First-principles data

With DD-PBE0 on HSE06 geometries, we obtain for a P atom occupying an Al lattice site (P_Al) in AlN (charge -3, spin 1/2, about C1 symmetry, nucleus: Al with 4 N at 1.82 to 1.89 Å, 3.13 Å from the atom with the most spin) (remark: this charge is never the stable one) an aluminum-27 nuclear quadrupole coupling eQV_zz/h of -3.64 MHz and a local spin population from Voronoi analysis of 0.009 electrons.
Calculations on a Cl–vacancy defect pair (Cl_O–v_Al) in α-Al₂O₃ (charge +1, spin 1/2, about C1 symmetry, nucleus: Al with 5 O at 1.77 to 2.05 Å and 1 Cl at 2.57 Å, 4.8 Å from the atom with the most spin) with PBEsol on HSE06 geometries (remark: the ground state is unsure) yield an aluminum-27 nuclear quadrupole coupling eQV_zz/h of 5.81 MHz and a local spin population from Voronoi analysis of 0.008 electrons.